Calculated properties

We ran r2SCAN on r2SCAN+rVV10 geometries on a surface O atom (bonded to H and Si, and to W of the adsorbate; donating an H bond to O; 0.2 Å below the adsorbate-free surface's top heavy atom) beside the adsorbed product of the step O-WCl4* + NH3 → O-WCl3(NH2)* + HCl (earlier: WCl5 binds at O-H and loses Cl as HCl) on α-cristobalite SiO₂(101) with 4.9 Q³ silanols/nm² (coverage 0.61 per nm²) (remark: the product may have lower forms) and found that its Bader charge of O (ground state) is -1.47 e and its Bader charge of O (with the core hole, counting its charge) is -0.90 e.
When Ti on Hf's site next to interstitial F in monoclinic HfO2 (space group P21/c) (charge -1) is calculated with DFT (r2SCAN), the Bader charge of O (one atom 1.3 Å from the defect's centre) is -1.21 e, the Bader charge of O (one atom 2.0 Å from the defect's centre) is -1.32 e, the Bader charge of O (one atom 2.1 Å from the defect's centre) is -1.32 e, the Bader charge of O (one atom 2.2 Å from the defect's centre) is -1.23 e, the Bader charge of Hf (one atom 2.2 Å from the defect's centre) is 2.67 e and the Bader charge of Hf (one atom 2.3 Å from the defect's centre) is 2.67 e.
When a surface O atom (bonded to 2 Ta; 1.9 Å below the adsorbate-free surface's top heavy atom) beside the adsorbed product of the step O-H* + O-Ta(NMe2)4* → (O)2Ta(NMe2)3* + HNMe2 (earlier: Ta(NMe2)5 binds at O-H and loses NMe2 as HNMe2) on amorphous Ta₂O₅ bearing 4.7 OH groups per square nanometer (coverage 0.79 per nm²) is calculated with r2SCAN on r2SCAN+rVV10 geometries (remark: one small patch, and a learned potential made the glass; the surface is metastable, as it has a lower form; the product may have lower forms), the Bader charge of O (ground state) is -1.19 e and the Bader charge of O (with the core hole, counting its charge) is -0.73 e.
When an O atom (in C9H21O3Ti; bonded to C and Ti, and to Zn of the surface) of the adsorbed product of the step O-H* + Ti(OiPr)4 → O-Ti(OiPr)3* + iPrOH on (0001) face of wurtzite-structure ZnO after hydroxylation, carrying 5.6 OH bridges per nm² (coverage 0.92 per nm²) is calculated with r2SCAN on r2SCAN+rVV10 geometries (remark: the slab has an unscreened polarization field; the product may have lower forms), the Bader charge of O (ground state) is -1.21 e, the Bader charge of O (with the core hole, counting its charge) is -0.73 e and the adsorbate's gain of Bader electrons with the core hole (which overstates the charge transfer) is 0.22.